Simulation summary

crystal, symmetry, system, functional, calculated bandgap [eV]
Sr2Cu3O5, Cmmm, "(100) surface, 3.9 Å film", hybrid DFT (HSE06), 0.00
Sc2O, -, "(101) film, about 12 Å thick", hybrid DFT (HSE06), 0.00